compound; symmetry; case; method; defect formation energy [eV]
TiCuSn; P63mc; neutral Cu vacancy, Cu-rich; r2SCAN; 0.17
MnO₄Sr₂; I4/mmm, No. 139; point defect V_O (q = 0), Wyckoff 4c, x = 0, y = 0.5, z = 0, oxygen-rich; r²SCAN+U; 2.38